Simulation summary

Crystal & Symmetry & Method & K0 [GPa] \\
\hline
TiAuAl & F-43m, cubic & r²SCAN & 131 \\